Computed values

Crystal & Space group & Theory & Remark & Result \\
\hline
lithium cobalt manganese oxide LiCoMnO4 & P4_122 & r2SCAN+U & the magnetic order is undecided & maximum magnetic moment on an individual atom 2.65 μ_B; μ0M 0.54 T; ferromagnetic stabilization energy relative to the lowest competing magnetic order 0.0 meV per magnetic atom \\
Bi2FeO5 & P4212 & r2SCAN+U & - & density 8.82 g/cm^3; decomposition energy (negative if stable) 132 meV per atom; DOS at the Fermi level 0.16 per eV per atom \\